Within PBEsol molecular dynamics, one impact of a neutral 25 eV Ar atom on fluorinated (-111) facet of m-HfO2 carrying 18.3 F per nm² (incident along the normal, aimed at a point 0.1 Å from the highest atom, which is F, on a line that passes 0.08 Å from F 1.8 Å above the top and 0.69 Å from Hf at the top, slab at 0 K) (remark: not checked against measurements; one trajectory, not a mean) is found to have a number of the slab's bonds left broken (between the atoms that remain, after relaxing) of 13 and a number of new bonds in the slab (between the atoms that remain, after relaxing) of 7. dissociative electron attachment to gas-phase ZrCl3Br yielding Br⁻ and ZrCl3 was studied in CCSD(T)//ωB97X-D3(BJ) (remark: not checked against measurements), where its minimum energy thermochemically required for the reaction at 0 K equals 0.94 eV. Within r2SCAN, Tl-doped Ge (Fd-3m, 3.4×10²⁰ cm⁻³, 0.781 at.% substitutional Tl) (periodically doped with neutral impurities, r2SCAN cell parameters from before doping, excluding SOC, CB edge read at the L point) (remark: not checked against measurements) is found to have a ΔEV on doping (host-core aligned) of 0.103 eV, an unfolded spectral weight of the valence band maximum of 90 %, a Tl character at the top of the valence band of 3.4 %, a doping-induced conduction band edge shift (aligned at the host cores) of 0.024 eV, a conduction-band-edge spectral weight after doping of 98 % and a CBM weight on Tl of 0.3 %. Within ωB97X-D3(BJ), gaseous GaH(OiPr) (name: hydrido(isopropoxo)gallium) is found to have a Hirshfeld partial charge on gallium of 0.34 e, a net Hirshfeld charge on the single-atom hydrogen ligand of the central gallium of -0.11 e, a net Hirshfeld charge on the OiPr ligand of -0.23 e, a net Hirshfeld spin population at the Ga site of 0.70, a Hirshfeld atomic spin population of the lone hydrogen atom on the central gallium of 0.16 and an OiPr spin population (Hirshfeld) of 0.14. Within HSE06 on r2SCAN+rVV10 geometries, o-HfO2:Ce (Pca2₁, 6.25% of cations) with the dopants filling successive neighbouring cation planes stacked along [010] (tetragonal-phase-mediated homogeneous ferroelectric switching, Hf30Ce2O64 supercell, zero external stress) is found to have a calculated band gap (at the transition state) of 4.2 eV. Within RPBE//r2SCAN+rVV10, the reaction 1/2 F2(g) → F(surface) on Mo(110)-(2×1)-O (0.5 ML, threefold hollow sites) after adsorption of 10.7 F atoms/nm² (1.12 nm² supercell) (remark: r2SCAN+rVV10 missed its lab check; a rebuilt layer, which a real surface needn't reach) is found to have an avg. reaction energy, zero to current coverage of -3.02 eV and a mean reaction energy between 7.2 nm⁻² and this coverage of -2.56 eV. An O atom (bonded to 3 In and 1 Zn; to 3 In without the defect; 3.58 Å from the defect) at interstitial H (charge -1; as H on metal; nearest metals Zn at 1.7 Å, In at 1.9 Å, In at 2.9 Å, Zn at 3.1 Å and In at 3.5 Å) in amorphous multicomponent oxide with In, Ga and Zn cations in a mole ratio of 5:1:3 was studied in LAK on r2SCAN geometries (remark: such values missed their lab check; a learned potential made the glass; usually not the lowest form at this charge; includes a lasting rearrangement of the glass), where its C_Q (e²qQ/h) of ¹⁷O equals 3.26 MHz. zinc blende GaN with Yb on 16.7% of the cation sites (stress-free, one quasi-random Ga40Yb8N48 cell) was studied in HSE06 on r2SCAN+rVV10 geometries (remark: not checked against measurements), where its ΔE vs. wurtzite (B4) equals 48.6 meV per formula unit. CO-precovered Ir(111) (7.8 CO per nm²) with adsorbed CH2 (supercell area of 1.03 nm²) was studied in rev-vdW-DF2 (remark: this method missed its lab check on clean surfaces; the layer rearranges into a higher form than its reference, and a lower one may exist; an adsorbed state may be short-lived), where its E_ads − E_ads(clean surface), positive if weaker equals 0.40 eV. SiF2I* → SiFI* + F* on C49 TiSi2(021) (Si-terminated, a < c < b setting) was studied in harmonic transition-state theory on rev-vdW-DF2 (remark: this method missed its lab check on barriers), where its log10 of the backward rate constant in site⁻¹ s⁻¹ at 300 °C and unit coverages equals 6.7. The removal of one surface atom as AlCl3(g) on initially bare a-Al2O3 after replacement of 2.7 O/nm² with Cl (2 Cl per O replaced) (1.11 nm² supercell) was studied in RPBE//r2SCAN+rVV10 (remark: not checked against measurements; a rebuilt layer, which a real surface needn't reach; an upper bound; one patch of a glass that a learned potential made), where its energy required for removal at the least strongly held site found, any ligands being taken from the surface equals 2.82 eV. a free-standing (010) film of 5 cation layers cut from non-polar orthorhombic (Pbcn) ZrO2 (indexed on a 5.0 × 5.6 × 5.2 Å cell, bare) was studied in HSE06 on r2SCAN+rVV10 geometries (remark: this method missed its lab check; the Pbcn crystal isn't quite a minimum; it may have no barrier to the lower form; only metastable; the k-mesh can miss a band edge), where its bulk-based ionization potential (IP) of the surface with higher E_vac equals 5.85 eV and its ionization energy from the bulk VBM at the surface with the lower vacuum level equals 5.82 eV.